First-principles data

Crystal  Symmetry  Case  Functional  Computed lowest direct band-gap energy E_dir [eV]
TiWO5  I4mm  at 6 GPa  LDA  0.578